Computed values

Task: estimate the r2SCAN+rVV10 result for the reaction Mo(CO)6 → MoC6O6(NH2)* (in which the surface's Si-N bond parts, with what it took from the surface in brackets) at a full inhibitor layer of pivalic acid (bound by tBuCOOH + NH2* → C5H9O2* + NH3; 3.4 per nm²), less one molecule per cell, on a-Si3N4 surface bearing 4.3 NH2 groups and 4.3 NH groups per nm² (simulation cell cross-section 1.16 nm²) (remark: one patch of a glass that a learned potential made; the slab has a lower form).
Answer: interatomic distance between the reacting oxygen and silicon atoms at the transition state 1.86 angstrom, interatomic distance between the reacting carbon and nitrogen atoms at the transition state 1.45 angstrom and interatomic distance between the reacting silicon and nitrogen atoms at the transition state 2.38 angstrom

Q: What does r2SCAN+rVV10 give for the reaction MoO2Cl2 → MoO2Cl2* (in which the surface's O-Si bond parts) at a full inhibitor layer of aniline (bound by aniline → C6H6N* + H*; 1.4 per nm²), less one molecule per cell, on dried a-SiO2 with strained, exposed Si sites and 1.4 free OH/nm² (simulation cell cross-section 1.45 nm²) (remark: an unconfirmed saddle; one patch of a glass that a learned potential made; the slab has a lower form)?
A: The d_short(O-Si) of the reacting pairs at the TS is 1.67 angstrom, the longer forming-or-breaking O-Si distance at the TS is 2.59 angstrom and the interatomic distance between the reacting molybdenum and oxygen atoms at the transition state is 3.63 angstrom.